formula, case, method, remark, core-level Ga 2p binding-energy shift (relative to its element's mean in the defect-free film) [eV]
low-density amorphous InGaZnO₄ (4.75 g/cm³), "Ga atom (with a share of the trapped electrons; neighbours O at 1.83, 1.93 and 2.04 Å; nearest metal In at 2.81 Å; 1.52 Å from the defect) at an O vacancy (charge 0; the missing O was bonded to 1 In and 2 Ga; nearest metals Ga at 1.5 Å, In at 1.9 Å, Ga at 2.7 Å, Zn at 3.2 Å and Zn at 3.3 Å)", LAK ΔSCF on r2SCAN geometries, not checked against measurements; a learned potential made the glass, -0.52